Computed values

When a (101) film of mercury (roughly 12 Å in thickness, outermost Hg sites occupied by Zn) is calculated with PBE, the D(E) averaged from about 0.2 eV below to about 0.2 eV above E<sub>F</sub> is 0.244 states/eV per atom. We ran PBE on a (110) film of FePt (about 11 Å thick ({100} on the underlying cubic axes)) and found that its D(E) averaged from about 0.2 eV below to about 0.2 eV above E<sub>F</sub> is 0.853 states/eV per atom and its maximum local spin moment is 3.298 μB. We ran PBEsol on the (11-20) surface of CoPd (P-6m2) (6.6 Å film) and found that its D(E) averaged from about 0.2 eV below to about 0.2 eV above E<sub>F</sub> is 1.315 states/eV per atom, its spin polarisation near the Fermi level is -73.17 % and its maximum local spin moment is 1.990 μB. When a (001)-oriented surface of monoclinic CoNiGeSi (P2<sub>1</sub>/m) (11.7 Å slab) is calculated with LDA, the D(E) averaged from about 0.2 eV below to about 0.2 eV above E<sub>F</sub> is 0.496 states/eV per atom. We ran PBE on a (001)-oriented surface of bcc iron (11.2 Å slab) and found that its D(E) averaged from about 0.2 eV below to about 0.2 eV above E<sub>F</sub> is 1.279 states/eV per atom, its spin polarisation near the Fermi level is -7.52 % and its maximum local spin moment is 2.826 μB. We ran PBEsol on the (0001) surface of hcp Ni (P63/mmc) (16.3 Å film) and found that its D(E) averaged from about 0.2 eV below to about 0.2 eV above E<sub>F</sub> is 2.072 states/eV per atom, its spin polarisation near the Fermi level is -83.15 % and its maximum local spin moment is 0.717 μB. When a (11-20) film of nickel arsenide (~7 Å thick) is calculated with PBE, the D(E) averaged from about 0.2 eV below to about 0.2 eV above E<sub>F</sub> is 0.605 states/eV per atom. We ran PBE on a (10-10)-oriented surface of hexagonal YPdAl (P-62m) (12.4 Å slab) and found that its D(E) averaged from about 0.2 eV below to about 0.2 eV above E<sub>F</sub> is 0.780 states/eV per atom. We ran LDA on 1T-chromium ditelluride and found that its D(E) averaged from about 0.2 eV below to about 0.2 eV above E<sub>F</sub> is 0.542 states/eV per atom, its Fermi velocity averaged over the Fermi surface is 4.930 10⁵ m/s, its spin polarisation near the Fermi level is 43.55 % and its maximum local spin moment is 3.237 μB. When Hf2P3I3 (Pm) is calculated with PBE+D3(BJ), the D(E) averaged from about 0.2 eV below to about 0.2 eV above E<sub>F</sub> is 0.197 states/eV per atom. We ran PBE on a (11-20)-oriented surface of rhombohedral CoNiSi<sub>4</sub> (R-3m) (7.6 Å slab) (remark: doubtful) and found that its D(E) averaged from about 0.2 eV below to about 0.2 eV above E<sub>F</sub> is 0.406 states/eV per atom. We ran r2SCAN on Ni3Sn4 (C2/m) and found that its D(E) averaged from about 0.2 eV below to about 0.2 eV above E<sub>F</sub> is 0.390 states/eV per atom.